isolated Co_ad on Al(111) (biaxial tension, ε = 3%) by transition-state theory on PBEsol (remark: not checked against measurements; the adatom is metastable, as it's lower once it enters or rearranges the surface; it's partly embedded in the top layer; the prefactor is assumed, and may be tenfold off) -> hop frequency per pathway in the easiest direction at 25 °C 250 s⁻¹, hop frequency per pathway in the easiest direction at 100 °C 38000 s⁻¹, hop frequency per pathway in the easiest direction at 250 °C 1.3e+07 s⁻¹, hop frequency per pathway in the easiest direction at 400 °C 3.5e+08 s⁻¹